First-principles data

Q: What does DFT-r2SCAN give for the O interstitial (O<sub>i</sub>) in Ir<sub>3</sub>MoTi<sub>4</sub> [No. 139]?
A: The effective volume of one added oxygen atom is 8.7 Å³ and the change in total magnetization of the cell upon insertion of one O atom is 0.00 Bohr magnetons.